First-principles data

RaSr2PdO5 (Immm), -0.8% uniaxial strain parallel to [010]; PET-MAD-S 1.6 (machine-learned potential); V/N 15.5 Å³ per atom
Ti3ZrBi2P2 (P-6m2), P3m1 order with 23% unlike pairs; PET-OMat-S (machine-learned potential); V/N 19.8 Å³ per atom